DFT results

Task: estimate the PBEsol result for the (11-20) surface of PdInSn2 (space group P-3m1) (8.9 Å film).
Answer: mean nearest-neighbour distance 2.714 Å, slab thickness between the outermost nuclei 6.880 Å and shortest interatomic distance 2.700 Å

Q: What does PBEsol give for the (101) surface of Ba3In2O6 (space group I4/mmm) (12.4 Å film)?
A: The mean nearest-neighbour distance is 2.239 Å, the slab thickness between the outermost nuclei is 11.72 Å and the shortest interatomic distance is 2.032 Å.

Task: estimate the PBEsol result for a (010)-oriented PdSeS surface (space group P2₁/c) (film thickness 8.6 Å).
Answer: mean nearest-neighbour distance 2.264 Å, slab thickness between the outermost nuclei 7.725 Å and shortest interatomic distance 2.069 Å

Q: What does PBE give for the (010) surface of Ni2GaAs (space group Pmc21) (11.6 Å film)?
A: The mean nearest-neighbour distance is 2.340 Å, the slab thickness between the outermost nuclei is 9.909 Å and the shortest interatomic distance is 2.252 Å.

Q: What does PBE give for a (010)-oriented TiW surface (space group Cmmm) (film thickness 9.1 Å)?
A: The mean nearest-neighbour distance is 2.688 Å, the slab thickness between the outermost nuclei is 6.858 Å and the shortest interatomic distance is 2.631 Å.

Task: estimate the PBE result for a two-dimensional structure of Ge₆As₅P.
Answer: mean nearest-neighbour distance 2.453 Å, separation of the outermost nuclei along the surface normal 5.102 Å, lattice parameter a 3.791 Å, length of lattice vector b 22.11 Å, mean bond length at the P site for 3-fold coordination 2.392 Å and mean bond length at the As site for 3-fold coordination 2.486 Å

Q: What does PBE+D3(BJ) give for a two-dimensional structure of WMoSe₄ (space group C2/m) (N = 2 layers)?
A: The mean nearest-neighbour distance is 2.533 Å, the separation of the outermost nuclei along the surface normal is 9.760 Å and the average spacing between adjacent layers is 6.396 Å.

Q: What does PBE give for a (100) surface slab of Al₃N₂As (thickness ≈ 10 Å, indices referred to the ordered cell, Sb substituted for the outermost As)?
A: The mean nearest-neighbour distance is 1.979 Å, the separation of the outermost nuclei along the surface normal is 10.41 Å and the nearest-neighbour distance from a substitution site to the rest of the slab is 2.631 Å.